DFT results

With r²SCAN, we obtain for Ga<sub>Si</sub> in B20 CoSi (P2<sub>1</sub>3, cubic) (remark: not checked against measurements) a lowest eigenvalue of the elastic dipole tensor (positive for lattice expansion) of 3.9 eV, a middle principal value of the elastic dipole tensor P<sub>ij</sub> (positive = expands the crystal) of 3.9 eV and a largest principal value of the elastic dipole tensor (positive for lattice expansion) of 6.3 eV.
Calculations on the decomposition of adsorbed SiHCl<sub>2</sub> to adsorbed SiCl<sub>2</sub> and adsorbed H on the silicon-terminated (10-11) face of hexagonal MoSi<sub>2</sub> with RPBE//rev-vdW-DF2 (remark: the saddle is mainly another motion than the bond's breaking) yield a reaction barrier measured from the adsorbed reactant of 0.00 eV.